* monoclinic ZrO₂, biaxial ε∥ = +1.5%, (001) plane: PBE (remark: doubtful) hole conductivity effective mass (directional harmonic mean) 2.362 mₑ
* Ag₃In₃SnSb (Pm, No. 6), biaxial ε∥ = -2.4%, (010) plane: LDA atomic volume 22.2 Å³/atom